Cs2AuCl (space group No. 63) by LDA → bulk modulus K 20 GPa